## CdInAlO₄ in R3m, (0001) in-plane biaxial strain of +0.75%
LAK results
elastic strain energy: 0.848 meV/atom
average in-plane stress (tensile positive): 1.713 GPa

## Hg₂Cd₂SeSTe₂ in Pmm2, (001) in-plane biaxial strain of -0.5%
DFT-LDA results
elastic strain energy: 0.240 meV/atom
average in-plane stress (tensile positive): -0.226 GPa

## Fe₅B₂P in I4/mcm, (001) in-plane biaxial strain of +1.5%
PET-OMat-S (machine-learned potential) results
elastic strain energy: 3.814 meV/atom
average in-plane stress (tensile positive): 4.285 GPa

## SrZrO₃ in Pnma, (001) in-plane biaxial strain of +1.5%
SevenNet-l3i5+D3(BJ) (machine-learned potential) results
elastic strain energy: 4.980 meV/atom
average in-plane stress (tensile positive): 3.759 GPa

## hexagonal La₂O₂S, sheared by +6.75% between the [11-20] and [1-100] axes
MACE-MPA-0 (machine-learned potential) results
elastic strain energy: 11.13 meV/atom
σ_shear: 2.668 GPa

## wurtzite AlAs in P6₃mc, (0001) in-plane biaxial strain of -1.5%
DFT-LDA results
elastic strain energy: 5.580 meV/atom
average in-plane stress (tensile positive): -2.627 GPa

## Sn₃Ge₃Si₆N₁₆ in P1, (010) in-plane biaxial strain of -0.75%
DFT (PBEsol) results
elastic strain energy: 1.745 meV/atom
average in-plane stress (tensile positive): -2.652 GPa

## Cs2RbI3 in I4/mmm, +3% uniaxial strain along [001]
MACE-MPA-0+D3(BJ) (machine-learned potential) results
elastic strain energy: 3.391 meV/atom
applied uniaxial stress (σ > 0 for tension): 0.635 GPa

## AlTaO4 in Pbcn, +2% uniaxial strain along [010]
DFT (PBEsol) results
elastic strain energy: 3.723 meV/atom
applied uniaxial stress (σ > 0 for tension): 6.128 GPa

## HfZrO₄ in Pc, (100) in-plane biaxial strain of +0.75%
DFT (PBE) results
elastic strain energy: 1.429 meV/atom
average in-plane stress (tensile positive): 2.824 GPa

## MgBi in P-6m2, +1% biaxial strain in the (0001) plane
PET-OMAD-S (machine-learned potential) results
elastic strain energy: 0.633 meV/atom
average in-plane stress (tensile positive): 0.379 GPa

## Na₂LiAlH₆ in Fm-3m, uniaxial strain ∥ [110]: +2%
PET-OMAD-S (machine-learned potential) results
elastic strain energy: 0.835 meV/atom
applied uniaxial stress (σ > 0 for tension): 1.366 GPa

## Sc2AlN3 in P-3m1, -1.6% uniaxial strain along [0001]
DFT (PBEsol) results
elastic strain energy: 3.785 meV/atom
applied uniaxial stress (σ > 0 for tension): -7.177 GPa

## Mg₂SnGeO₆ in R3, sheared by +2.25% between the [0001] and [11-20] axes
SevenNet-0 (machine-learned potential) results
elastic strain energy: 1.029 meV/atom
σ_shear: 1.341 GPa

## NaLaTi2O6 in P4/mmm, +1.12% shear strain between [110] and [001]
DFT (PBEsol) results
elastic strain energy: 0.378 meV/atom
σ_shear: 0.936 GPa

## NaLiNb2O6 in R3, +1.5% biaxial strain in the (11-20) plane
DFT (PBEsol) results
elastic strain energy: 1.902 meV/atom
average in-plane stress (tensile positive): 1.915 GPa

## 1T-HfSe2 in P-3m1, +1.5% biaxial strain in the (0001) plane
SevenNet-0+D3(BJ) (machine-learned potential) results
elastic strain energy: 4.048 meV/atom
average in-plane stress (tensile positive): 1.766 GPa

## Nb₂WRuO₈ in Cmm2, +2% (001) biaxial strain, out-of-plane dimension fixed
PET-OMat-S (machine-learned potential) results
elastic strain energy: 14.32 meV/atom
average in-plane stress (tensile positive): 9.148 GPa

## Hg₃Zn₂Se₂Te₃ in R3m, uniaxial strain ∥ [11-20]: -1.2%
Stillinger-Weber (force field) results
elastic strain energy: 0.560 meV/atom
applied uniaxial stress (σ > 0 for tension): -0.480 GPa

## TiTa2W3 in P2/m, +1.2% biaxial strain in the (100) plane
PET-MAD-S 1.6 (machine-learned potential) results
elastic strain energy: 4.393 meV/atom
average in-plane stress (tensile positive): 3.491 GPa

## cubic BaZrO₃, (001) in-plane biaxial strain of -0.75%
DFT (PBEsol) results
elastic strain energy: 2.022 meV/atom
average in-plane stress (tensile positive): -2.810 GPa

## WMoO₆ in P4mm, uniaxial strain ∥ [100]: -0.8%
HSEsol results
remark: doubtful: it includes the strain energy of another functional's geometry
elastic strain energy: -1.383 meV/atom

## W₃MoS₂Se₆ in P3m1, (0001) in-plane biaxial strain of +1.6%
DFT-LDA results
elastic strain energy: 7.347 meV/atom
average in-plane stress (tensile positive): 3.927 GPa

## SnSi7 in P3m1, +2% biaxial strain in the (0001) plane
GFN1-xTB (tight binding) results
elastic strain energy: 8.291 meV/atom
average in-plane stress (tensile positive): 2.882 GPa

## Ti₂NbCN₂ in Amm2, (100) in-plane biaxial strain of -1%
PET-OMAD-S (machine-learned potential) results
elastic strain energy: 3.842 meV/atom
average in-plane stress (tensile positive): -6.416 GPa

## In₅AlSb₆ in Cm, uniaxial strain ∥ [010]: +1.5%
r2SCAN+SOC results
elastic strain energy: 1.410 meV/atom
applied uniaxial stress (σ > 0 for tension): 0.840 GPa

## Na₂Si₂O₅ in Ccc2, (001) in-plane biaxial strain of +1%
r2SCAN meta-GGA results
elastic strain energy: 1.318 meV/atom
average in-plane stress (tensile positive): 1.621 GPa

## MgZnO₂ in P4/mmm, -4.5% axial strain along [100] at fixed cross-section
rigid-ion Morse (force field) results
elastic strain energy: 21.30 meV/atom
applied uniaxial stress (σ > 0 for tension): -17.26 GPa

## HfTiSn₃S₅Se₅ in P3m1, (0001) in-plane biaxial strain of -2.25%
PBE0 results
remark: doubtful: it includes the strain energy of another functional's geometry
elastic strain energy: 19.40 meV/atom

## PdSb₂ in Pa-3, -3% axial strain along [110] at fixed cross-section
CHGNet 0.3.0 (machine-learned potential) results
elastic strain energy: 6.807 meV/atom
applied uniaxial stress (σ > 0 for tension): -3.137 GPa

## HfZrGeSiO₈ in I-4, uniaxial strain ∥ [001]: -0.8%
PET-MAD-S 1.6 (machine-learned potential) results
elastic strain energy: 0.526 meV/atom
applied uniaxial stress (σ > 0 for tension): -2.170 GPa

## AgCuZn₂ in P4/mmm, uniaxial strain ∥ [110]: +4.5%
MACE-MPA-0 (machine-learned potential) results
elastic strain energy: 4.748 meV/atom
applied uniaxial stress (σ > 0 for tension): 2.515 GPa